| Crystal | Space group | Case | Functional | Remark | Quadrupole coupling eQVzz/h of ⁵¹V [MHz] |
|---|---|---|---|---|---|
| diamond cubic Si | Fd-3m | vanadium (V, which isn't a vacancy) on Si's site, charge 0, spin 1/2, about D2d symmetry, nucleus: V with 4 Si at 2.45 to 2.46 Å, part of the defect and with the most spin | DD-PBE0 on HSE06 geometries | not checked against measurements; the ground state is unsure; sensitive to the k-mesh | -4.89 |